Simulation summary

crystal  symmetry  functional  wire-grid extinction ratio at 193 nm [dB]  wire-grid transmittance at 193 nm [%]
Ga₇Sr₂Ge  P4̄m2  Meep, on r2SCAN  7.8  27
pseudowollastonite-type BaGeO₃  -  Meep, on r2SCAN with the gap of HSE06  4.1  76